Simulation summary

| crystal | system | method | remark | result |
|---|---|---|---|---|
| diamond (carbon) | point defect Au_C, charge 0, spin 3/2, about Td symmetry, nucleus: C with 3 C at 1.49 Å and 1 Au at 1.91 Å, 1.91 Å from the atom with the most spin, mean of 4 alike | PBEsol on HSE06 geometries | - | isotropic ¹³C hyperfine coupling a 8.28 MHz; axial ¹³C hyperfine coupling b (A∥ = a + 2b) 13.4 MHz; net spin on the atom (in its Voronoi cell) 0.343 electrons |
| 4H-silicon carbide | Ga_Si-B_Si pair, 4H polytype, charge -1, spin 1/2, on the hexagonal site of Si and the hexagonal site of Si, about C1 symmetry, nucleus: C with 1 B at 1.82 Å and 3 Si at 1.88 to 1.89 Å, 2.72 Å from the atom with the most spin | r²SCAN on HSE06 geometries | in a test radical the isotropic part was over 25% off the all-electron value | isotropic ¹³C hyperfine coupling a 48.0 MHz; axial ¹³C hyperfine coupling b (A∥ = a + 2b) 11.6 MHz |